Calculated properties

r2SCAN meta-GGA run on PbLi5 (No. 164) finished: net spin moment = 0.00 μB per atom
r2SCAN meta-GGA run on Pt5Pa (No. 216) finished: net spin moment = 0.00 μB per atom
r2SCAN+rVV10 run on PbTlPS4 (No. 62) finished: net spin moment = 0.00 μB per atom
r2SCAN meta-GGA run on Mg6SbPN2 (No. 139) finished: net spin moment = 0.00 μB per atom
HSE06 hybrid DFT run on half-Heusler NiZrGe finished: net spin moment = 0.00 μB per atom
r2SCAN+rVV10 run on Mo3Ti2Si3 (No. 42) finished: net spin moment = 0.00 μB per atom
r2SCAN meta-GGA run on Pd2Sb2S5 (No. 164) finished: net spin moment = 0.00 μB per atom
rev-vdW-DF2 run on Se5S (C2/c) finished: net spin moment = 0.00 μB per atom
r2SCAN+rVV10 run on Bi2TlNa (No. 225) finished: net spin moment = 0.00 μB per atom
DFT (PBEsol) run on Th2CN4 (No. 64) finished: net spin moment = 0.00 μB per atom
r2SCAN meta-GGA run on Sn2MoNb4Hf (No. 115) finished: net spin moment = 0.00 μB per atom
r2SCAN meta-GGA run on Ti2NH2 (No. 164) finished: net spin moment = 0.00 μB per atom
r2SCAN+rVV10 run on OsReTiSb (No. 129) finished: net spin moment = 0.00 μB per atom
r2SCAN meta-GGA run on CaICl (No. 198) finished: net spin moment = 0.00 μB per atom
r2SCAN+rVV10 run on ScI3Cl6 (No. 148) finished: net spin moment = 0.00 μB per atom
r2SCAN meta-GGA run on NaMgSb (F-43m) finished: net spin moment = 0.00 μB per atom
r2SCAN meta-GGA run on AgLiI2 (No. 123) finished: net spin moment = 0.00 μB per atom
r2SCAN meta-GGA run on YLuO2Te (No. 164) finished: net spin moment = 0.00 μB per atom
optB86b-vdW run on SrHF (No. 131) finished: net spin moment = 0.00 μB per atom
r2SCAN meta-GGA run on CuSbS2 (Cmc21) finished: net spin moment = 0.00 μB per atom
DFT (PBE) run on Ga2LiSbO6 (No. 146) finished: net spin moment = 0.00 μB per atom
r2SCAN meta-GGA run on LuHfN2 (I41/amd) finished: net spin moment = 0.00 μB per atom
r2SCAN meta-GGA run on CuSr2LiH6 (No. 123) finished: net spin moment = 0.00 μB per atom
r2SCAN meta-GGA run on Y5AlGe2 (Ama2) finished: net spin moment = 0.00 μB per atom